Simulation summary

## adsorbate-free Pd (111) facet, Zn atom (in C2H5Zn; bonded to C, and to 3 Pd of the surface) of the adsorbed product of the step ZnEt2 → ZnEt* + Et*, at a coverage of 0.95/nm²
RPBE ΔSCF on r2SCAN+rVV10 geometries results
remark: not checked against measurements; the product may have lower forms
work-function-corrected Zn 2p3/2 core-level shift relative to Zn bonded to 2 C in gaseous ZnEt2 (adsorbate-free surface Φ added): -2.45 eV

## adsorbate-free Co (0001) facet, Zn atom (bonded to 3 Co of the surface) of the adsorbed product of the step ZnEt* → Zn* + Et* (earlier: ZnEt2 dissociates at its bond to Et), at a coverage of 1.19/nm²
r2SCAN ΔSCF on r2SCAN+rVV10 geometries results
remark: not checked against measurements; the product may have lower forms
work-function-corrected Zn 2p3/2 core-level shift relative to Zn bonded to 2 C in gaseous ZnEt2 (adsorbate-free surface Φ added): -2.11 eV
initial-state part of the Zn 2p3/2 shift (relative to Zn bonded to 2 C in gaseous ZnEt2, after adding the adsorbate-free surface's work function): 1.05 eV
final-state (screening) part of the Zn 2p3/2 shift (relative to Zn bonded to 2 C in gaseous ZnEt2, after adding the adsorbate-free surface's work function): -3.16 eV

## hydroxylated wurtzite ZnO(0001), with 5.6 bridging OH per nm², surface Zn atom (bonded to H and 3 O; 1.1 Å below the adsorbate-free surface's top heavy atom) beside intact adsorbed SiH4, coverage 0.92 per nm²
PBEsol ΔSCF on r2SCAN+rVV10 geometries results
remark: its lab check passed, but had no case like this; the slab has an unscreened polarization field; the slab's own field lowers the top's lines by roughly 0.2 eV against the substrate's; at best metastable, as a reacted form is lower; a bond of the surface opens
Zn 2p3/2 core-level shift with respect to the substrate line: 0.13 eV

## clean TiN(100) surface, Zn atom (bonded to Ti of the surface) of the adsorbed product of the step ZnEt* → Zn* + Et* (earlier: ZnEt2 dissociates at its bond to Et), at a coverage of 0.86/nm²
r2SCAN ΔSCF on r2SCAN+rVV10 geometries results
remark: not checked against measurements; the product may have lower forms
work-function-corrected Zn 2p3/2 core-level shift relative to Zn bonded to 2 C in gaseous ZnEt2 (adsorbate-free surface Φ added): -3.31 eV
initial-state part of the Zn 2p3/2 shift (relative to Zn bonded to 2 C in gaseous ZnEt2, after adding the adsorbate-free surface's work function): -0.88 eV
final-state (screening) part of the Zn 2p3/2 shift (relative to Zn bonded to 2 C in gaseous ZnEt2, after adding the adsorbate-free surface's work function): -2.43 eV

## β-Si3N4(0001) surface with 6.0 OH and 6.0 NH groups per nm², Zn atom (in C2H5Zn; bonded to C, and to O of the surface) of the adsorbed product of the step O-H* + ZnEt2 → O-ZnEt* + C2H6, at a coverage of 0.67/nm²
r2SCAN ΔSCF on r2SCAN+rVV10 geometries results
remark: not checked against measurements; the surface is metastable, as it has a lower form; the product may have lower forms
chemical shift of the Zn 2p3/2 binding energy relative to Zn bonded to 2 C in gaseous ZnEt2: 0.13 eV
initial-state part of the Zn 2p3/2 shift (relative to Zn bonded to 2 C in gaseous ZnEt2): 0.98 eV
final-state (screening) part of the Zn 2p3/2 shift (relative to Zn bonded to 2 C in gaseous ZnEt2): -0.85 eV

## Ge(100)-(2×1), with one OH and one H on each dimer, and every OH on the same side of the row, Zn atom (in C2H5Zn; bonded to C, and to 2 O of the surface) of the adsorbed product of the step O-H* + ZnEt2 → O-ZnEt* + C2H6, coverage 0.78 per nm²
r2SCAN ΔSCF on r2SCAN+rVV10 geometries results
remark: not checked against measurements; the product may have lower forms
chemical shift of the Zn 2p3/2 binding energy relative to Zn bonded to 2 C in gaseous ZnEt2: -1.79 eV
initial-state part of the Zn 2p3/2 shift (relative to Zn bonded to 2 C in gaseous ZnEt2): -0.40 eV
final-state (screening) part of the Zn 2p3/2 shift (relative to Zn bonded to 2 C in gaseous ZnEt2): -1.39 eV